C$_6$H$_8$Cl$_2$CuN$_2$ (C2/m) by HSE06 -> sizes of the largest moments within atomic spheres (Cu) 0.68 μB
Ta$_3$Cr$_8$Al (P3m1) by r2SCAN -> states at the Fermi level 0.51 per eV per atom
In$_2$SnSe$_5$ (P1) by r2SCAN+rVV10 -> bulk modulus 19 GPa
ZrTiSbAs (P-6m2) by r2SCAN -> mean interband ε2 from 800 to 2500 nm 33
Fr$_2$B$_{12}$H$_{12}$ (Fm$\bar{3}$) by r2SCAN -> nearest neighbours (B–H) 1.20 Å, nearest neighbours (Fr–H) 3.20 Å
Pd$_5$Ag$_2$ (R$\bar{3}$m) by r2SCAN -> resistivity times mean free path along worst axis 12.6 ×10⁻¹⁶ Ω m²
GdPuMn$_2$As$_2$O$_2$ (P4mm), gadolinium-155 Mössbauer spectra by r2SCAN -> isomer shift against a source in SmPd3 (Gd) 0.55 mm/s, quadrupole coupling (Gd) 7.16 mm/s, field gradient Vzz (Gd) 16.3 ×10²¹ V/m², field gradient's asymmetry (Gd) 0.03
Th$_2$H$_2$TeSe$_2$ (R$\bar{3}$m) by r2SCAN+rVV10 shifted to the HSE06 gap -> refractive index at 589 nm (across c) 3.02, refractive index at 589 nm (along c) 3.00